First-principles data

r²SCAN+rVV10 predicts that In3Te (space group Imma, No. 74) has a volume of 28.4 A^3/atom.